crystal & symmetry & theory & calculated total gap width in the non-metallic spin channel [eV] \\
\hline
lithium aluminum iridium oxide (Li4AlIrO6) & C2 & r2SCAN meta-GGA & 3.63 \\
K6IrF12 & R-3 & r2SCAN meta-GGA & 3.93 \\
Eu4N2BrCl & P-6m2 & r2SCAN meta-GGA & 2.62 \\
rhodium ruthenium niobium oxide (RhRuNbO6) & P-31c & r2SCAN meta-GGA & 1.62 \\
EuMn2Sb2 & P-3m1 & r2SCAN+rVV10 & 0.35 \\
LaBi2O4Se & P4/mmm & r2SCAN meta-GGA & 1.62 \\
sodium chromium plutonium selenide (Na2CrPuSe4) & P2/m & r2SCAN meta-GGA & 2.50 \\
Na3Cr3TaS8 & C2/m & r2SCAN meta-GGA & 1.48 \\
Na2MnScS4 & P2/m & r2SCAN meta-GGA & 1.95 \\
manganese iridium bromide (MnIrBr6) & P-31m & r2SCAN+U+rVV10 & 2.36 \\
Ca2MnRuO6 & P21/m & r2SCAN+U & 1.96 \\
lithium cerium plutonium sulfide (Li3Ce3PuS8) & R-3m & r2SCAN meta-GGA & 2.80 \\
cesium neptunium selenide (CsNpSe3) & Pm-3m & r2SCAN+rVV10 & 1.70 \\
lithium manganese plutonium sulfide (Li3MnPu2S6) & C2/m & r2SCAN meta-GGA & 2.06 \\
calcium vanadium oxide (CaV4O8) & C2/m & r2SCAN+U & 3.57 \\
rubidium calcium iron chloride (RbCaFe2Cl8) & C2/m & r2SCAN+U+rVV10 & 5.41 \\